Calculations on Tl2ZnSiTe4 in #121 (temperature: 900, bands: hse06, carriers: holes, doping: 19) with AMSET without the carriers' screening of phonons (r2SCAN's bands fitted to HSE06's, with spin-orbit coupling) yield a thermoelectric power from AMSET for 10¹⁹ holes/cm³ at 900 K of 449 μV K⁻¹, a maximum p-type power factor at 900 K from AMSET of 5.4 μW/(cm K²), a p-type PF_max (AMSET, best axis, 900 K) of 10.3 μW/(cm K²), an AMSET peak σS² along the most favorable axis divided by σS² along the least favorable axis at equal p-type doping and 900 K of 3.0 and a figure of merit zT at 900 K and optimal hole doping, using an assumed value of κ_l of 0.38.